First-principles data

[r2SCAN meta-GGA] platinum diiodide (I4/mmm): D_calc = 7.05 g/cm^3, decomposition energy ΔEd (compound minus competing phases) = 31 meV per atom, cohesion energy = 2.91 eV atom⁻¹, density of states at the Fermi energy = 0.08 per eV per atom [observed: PtI2 (P21/c): density 7.65 g/cm³; PtI2 (phase not stated): cohesive energy 2.87 eV per atom (heats of formation)]
[r2SCAN meta-GGA] YAlF6 (R-3): D_calc = 3.26 g/cm^3, decomposition energy ΔEd (compound minus competing phases) = 42 meV per atom, cohesion energy = 5.76 eV atom⁻¹
[rev-vdW-DF2] Bi2Sb2C3H6Te5Cl2 (P1): D_calc = 5.24 g/cm^3, decomposition energy ΔEd (compound minus competing phases) = 25 meV per atom
[r²SCAN+rVV10] Nb3TeIBr3Cl3 (P3m1): D_calc = 4.92 g/cm^3, decomposition energy ΔEd (compound minus competing phases) = 37 meV per atom, cohesion energy = 4.16 eV atom⁻¹